Calculated properties

With r2SCAN ΔSCF on r2SCAN+rVV10 geometries, we obtain for a surface Ni atom (bonded to 5 Si, and to Sn of the adsorbate; level with the adsorbate-free surface's top heavy atom) beside intact adsorbed Sn(NMe2)4 on clean NiSi(010) (Pnma setting, b the shortest axis) (adsorbed at a surface density of 0.44 × 10¹⁴ per cm²) (remark: its lab check passed, but had no case like this; the thin slab distorts; the surface is metastable, as it has a lower form; its calibration, in a metal, may not carry over; at best metastable, as a reacted form is lower) a Ni 2p3/2 BE (vs. EF, one-point calibration to experiment) of 852.89 eV.